Calculated properties

substitutional Cl at a top-layer Si site of the Si-terminated Mo3Si(110) surface, Cl relaxes off the site by rev-vdW-DF2 → vertical position of Cl above the clean surface's outermost atoms 1.25 angstrom, off-site displacement of Cl 1.69 angstrom, Cl–Mo nearest-neighbour distance 2.50 angstrom, net charge on chlorine (Bader partitioning) -0.58 e, maximum displacement of the host atoms 0.15 angstrom
Cl_Si in IrSi(011) (Si termination, depth 1.5 Å), axes b < a < c by rev-vdW-DF2 (remark: metastable, as the impurity lies over 1 eV lower away from the site) → vertical position of Cl above the clean surface's outermost atoms -1.27 angstrom, off-site displacement of Cl 0.34 angstrom, Cl–Ir nearest-neighbour distance 2.40 angstrom, Cl–Si nearest-neighbour distance 2.76 angstrom, net charge on chlorine (Bader partitioning) -0.38 e, maximum displacement of the host atoms 0.34 angstrom
Si-terminated tetragonal WSi2(112) surface with one Si atom at 4.4 Å depth replaced by Cl by rev-vdW-DF2 → vertical position of Cl above the clean surface's outermost atoms -4.19 angstrom, off-site displacement of Cl 0.24 angstrom, Cl–W nearest-neighbour distance 2.45 angstrom, Cl–Si nearest-neighbour distance 2.63 angstrom, net charge on chlorine (Bader partitioning) -0.67 e, maximum displacement of the host atoms 0.35 angstrom
Cl in place of one Mo atom 4.6 Å below the Si-terminated hexagonal MoSi2(10-11) surface, Cl relaxes off the site by rev-vdW-DF2 (remark: a host atom moved far off its site) → vertical position of Cl above the clean surface's outermost atoms -3.55 angstrom, off-site displacement of Cl 1.09 angstrom, Cl–Si nearest-neighbour distance 2.31 angstrom, Cl–Mo nearest-neighbour distance 2.49 angstrom, net charge on chlorine (Bader partitioning) -0.82 e, maximum displacement of the host atoms 1.46 angstrom